Simulation summary

* GaAl2P3 in P3m1, #156, neutral missing P atom (v_{P}) (next to 1 Al and 3 Ga), supercell size: 24 atoms: HSE06+D3(BJ) calculated energy gap between occupied and unoccupied states 0.000 eV
* Mg3Cd2Zn3O8 in Cm, #8, neutral missing Zn atom (v_{Zn}) (site 3 of 3), supercell size: 32 atoms: RS-DDH calculated energy gap between occupied and unoccupied states 1.794 eV, net μ_spin per cell 2 μB, maximum local spin moment 0.629 μB
* InAl3P3As in Pmm2, #25, neutral P on the In site (P_{In}), supercell size: 32 atoms: HISS (remark: doubtful: the k-points may have missed a band edge, or a crossing of bands) calculated energy gap between occupied and unoccupied states 0.539 eV
* PtS in P4_2/mmc, #131, Mo-on-Pt substitution (Mo_{Pt}), Mo doping level: 12.5%: WC (remark: doubtful: the moment doesn't fit the electron count, so bands are partly filled on this k-mesh) calculated energy gap between occupied and unoccupied states 0.000 eV